Calculated properties

When LaAl0.75Ga0.25O3/PbTiO3 on LaAl0.75Ga0.25O3(001) is calculated with a dielectric-dependent hybrid + spin-orbit coupling (remark: this method failed a lab check: barrier for electrons), the E_c(PbTiO3) - E_c(LaAl0.75Ga0.25O3) is -2.242 eV. We ran r2SCAN meta-GGA on the a-Al2O3–largely disordered La3Ti interface, with 4.5 O/nm² at the interface (remark: a learned potential made the glass; this method failed its lab check) and found that its effective workfunction Φ_eff is 2.829 eV. When F-43m AlAs(110) on P-4m2 Ga2AsP(100) [zincblende (110)], fit 3 is calculated with HSE06 hybrid DFT (remark: this method missed its lab check), the E_v(AlAs) - E_v(Ga2AsP) is -0.29 eV and the E_c(AlAs) - E_c(Ga2AsP) is -0.08 eV. When amorphous Si0.8Ge0.2O2 on 4H-SiC is calculated with r2SCAN with hybrid band edges (remark: a learned potential made the glass; this method failed a lab check: barrier for electrons), the conduction band offset (barrier for electrons) is 2.288 eV.